Simulation summary

LiNaNbO6Ta [R3] was studied in DFT-PBEsol, where its computed energy gap equals 3.18 eV.